According to r²SCAN, the Au_Ga defect in MAX-phase V2GaC (1 in 8) has a lattice constant a of 2.922 angstrom, a c lattice constant of 12.88 angstrom, a mean distance between the dopant and its 12 nearest neighbours of 2.838 angstrom and a lattice volume change on a per-atom basis of 1.048 %.
According to r²SCAN, NbVCu2Ge4 (P4mm) has a lattice constant a of 3.638 angstrom and a c lattice constant of 8.790 angstrom.
At the r²SCAN level, K2PtSb2 (#63) shows a lattice constant a of 7.073 angstrom, a lattice constant b of 14.38 angstrom, a c lattice constant of 6.521 angstrom, a density of 5.176 g/cm³, a mean distance to the closest neighbouring atom of 2.974 angstrom and a shortest interatomic distance d_min of 2.669 angstrom.
According to HSE, Zn3S2Te (#44) has a lattice constant a of 4.011 angstrom, a lattice constant b of 12.03 angstrom, a c lattice constant of 5.643 angstrom, a density of 4.732 g/cm³, a mean distance to the closest neighbouring atom of 2.399 angstrom and a shortest interatomic distance d_min of 2.356 angstrom.
At the r²SCAN level, the Co_Ni defect in LaNi2Ga (#166) (1 in 16) shows a lattice constant a of 4.171 angstrom, a c lattice constant of 14.49 angstrom, a mean distance between the dopant and its 10 nearest neighbours of 2.704 angstrom and a lattice volume change on a per-atom basis of -0.103 %.
At the r²SCAN level, the Pd_Nb defect in δ′-NbN (#194) (1 in 18) shows a lattice constant a of 2.984 angstrom, a c lattice constant of 5.555 angstrom, a mean distance between the dopant and its 6 nearest neighbours of 2.373 angstrom and a lattice volume change on a per-atom basis of 0.478 %.
According to r2SCAN+D3(BJ), the As_Te defect in Ga4TeSe3 (#11) (1 in 4) has a lattice constant a of 6.638 angstrom, a lattice constant b of 3.842 angstrom, a c lattice constant of 16.01 angstrom, a mean distance between the dopant and its 3 nearest neighbours of 2.399 angstrom and a lattice volume change on a per-atom basis of -2.558 %.
According to GGA-PBEsol, In6AlPAs6 (#44) has a lattice constant a of 4.237 angstrom, a lattice constant b of 29.75 angstrom and a c lattice constant of 5.981 angstrom.
At the r²SCAN level, Sr2NbO4 (#139) shows a lattice constant a of 4.015 angstrom and a c lattice constant of 12.67 angstrom.
At the r²SCAN level, the Al_Ge defect (site 2 of 2) in La8PtGe5 (#82) (1 in 10) shows a lattice constant a of 9.291 angstrom, a c lattice constant of 9.516 angstrom, a mean distance between the dopant and its 8 nearest neighbours of 3.295 angstrom and a lattice volume change on a per-atom basis of 0.368 %.
According to GGA-PBEsol, the P_Ge defect (site 4 of 5) in SnGe9 (#8) (1 in 27) has a lattice constant a of 7.058 angstrom, a lattice constant b of 20.37 angstrom, a c lattice constant of 4.093 angstrom, a mean distance between the dopant and its 4 nearest neighbours of 2.433 angstrom and a lattice volume change on a per-atom basis of 0.161 %.
According to r²SCAN, the P_S defect in WC-type HfS (1 in 18) has a lattice constant a of 3.398 angstrom, a c lattice constant of 3.437 angstrom, a mean distance between the dopant and its 6 nearest neighbours of 2.597 angstrom and a lattice volume change on a per-atom basis of 0.380 %.
At the GGA-PBEsol level, Se substituting for O (5-fold site) in MgV2O6 (C2/m) (1 in 36) shows a lattice constant a of 10.18 angstrom, a lattice constant b of 3.401 angstrom, a c lattice constant of 6.999 angstrom, a mean distance between the dopant and its 5 nearest neighbours of 2.609 angstrom and a lattice volume change on a per-atom basis of 1.963 %.
According to r2SCAN+D3(BJ), the Ga_Sn defect in ZrTiSnSe6 (#156) (1 in 4) has a lattice constant a of 3.705 angstrom, a c lattice constant of 18.24 angstrom, a mean distance between the dopant and its 6 nearest neighbours of 2.602 angstrom and a lattice volume change on a per-atom basis of -2.054 %.
At the GGA-PBEsol level, BaWFeP2 (I-4m2) shows a lattice constant a of 3.835 angstrom, a c lattice constant of 13.03 angstrom, a density of 7.606 g/cm³, a mean distance to the closest neighbouring atom of 2.551 angstrom and a shortest interatomic distance d_min of 2.364 angstrom.
According to r²SCAN, the Ba_Sr defect in Sr3Pt4Zn4 (#217) (8.33% Ba) has a lattice constant a of 7.813 angstrom, a mean distance between the dopant and its 8 nearest neighbours of 3.297 angstrom and a lattice volume change on a per-atom basis of 0.606 %.